Simulation summary

Q: What does DD-PBE0 on HSE06 geometries give for C on Si's site next to a vacancy of O in α-quartz SiO2 in P3221 (charge +1, spin 1/2, about C1 symmetry, nucleus: O with 2 Si at 1.61 to 1.62 Å, 1.62 Å from the atom with the most spin) (remark: this charge is never the stable one)?
A: The isotropic ¹⁷O hyperfine coupling a is -51.2 MHz, the axial ¹⁷O hyperfine coupling b (A∥ = a + 2b) is -12.7 MHz, the quadrupole coupling eQVzz/h of ¹⁷O is -5.31 MHz and the net spin on the atom (in its Voronoi cell) is 0.075 electrons.

Q: What does PBEsol on HSE06 geometries give for a Si substitutional on Hf in ordered Hf₀.₅Zr₀.₅O₂ in Pc, #7 (polar orthorhombic phase, Hf and Zr in alternate (001) planes, charge -1, spin 1/2, about C1 symmetry, nucleus: O with 1 Si at 1.67 Å, 1 Hf at 2.17 Å and 1 Zr at 2.24 Å, 1.67 Å from the atom with the most spin)?
A: The isotropic ¹⁷O hyperfine coupling a is -63.4 MHz, the axial ¹⁷O hyperfine coupling b (A∥ = a + 2b) is -9.79 MHz and the net spin on the atom (in its Voronoi cell) is 0.064 electrons.